Simulation summary

substitutional Mg on one Al site 5.7 Å below the Al-terminated NiAl(100) surface by r²SCAN+rVV10 on rescaled rev-vdW-DF2 geometries (remark: the same calculation in rev-vdW-DF2 missed its lab check on pure metals; the clean slab may be magnetic) -> Mg-for-Al substitution energy vs. solid magnesium and aluminum 1.07 eV